Calculations on Ni2Ru3Fe3Co8 (Fmm2) with SOGGA yield a magnetic moment per atom of 0.9 μB/atom.